Calculated properties

## YGeS [P4/nmm]
PET-MAD-S 1.6 (machine-learned potential) results
lowest ω_opt(Γ) (< 0 if imaginary): 70.12 cm^-1